DFT results

Calculations on tetragonal Au4 Y1 Zr1 (P4/mmm) with r2SCAN yield an imaginary part of the dielectric constant due to interband transitions at 3 eV of 11 and an imaginary part of the dielectric constant due to interband transitions at 5 eV of 11. With r2SCAN, we obtain for monoclinic Np1 O10 P2 Zn2 (C2/m) a Np local moment of 0.86 μ_B. With r2SCAN, we obtain for orthorhombic H6 Li3 Re1 (Cmc21) an average electron effective mass of 1.00 m₀. Calculations on trigonal Ac2 S2 Te1 (P-3m1) with r2SCAN yield a r2SCAN band gap without spin-orbit coupling of 2.65 eV. With r2SCAN, we obtain for orthorhombic Bi1 La6 Si2 (Immm) a minimum Si–Si interatomic distance of 2.42 Å, a shortest La–Si bond length of 3.08 Å and a shortest La–Bi bond length of 3.41 Å. With r²SCAN+U shifted to the HSE06 gap, we obtain for monoclinic Fe3(SO4)4·2H2O (P21/c) a static refractive index n(0) of 1.81, a high-frequency relative permittivity of 3.26, a refractive index at a wavelength of 589 nm of 1.82, a long-wavelength Δn of 0.025, a birefringence at a wavelength of 589 nm of 0.141 and a direct absorption onset at α = 1 μm⁻¹ of 1.09 eV. With r²SCAN+rVV10, we obtain for triclinic C9H13ClNO2P (P-1) a shear modulus of elasticity of 5.7 GPa, a Young's modulus E of 14.3 GPa, a Poisson's ratio of 0.25, a density of 1.45 g/cc, a bulk modulus B of 9.3 GPa and a universal anisotropy index A^U of 1.4. Calculations on Yb2Zr4O11 (Cm) with r2SCAN yield a mean atoms-in-molecules (AIM) basin volume for Yb of 12.0 Å³, a mean atoms-in-molecules (AIM) basin volume for Zr of 9.9 Å³ and a mean atoms-in-molecules (AIM) basin volume for O of 12.8 Å³.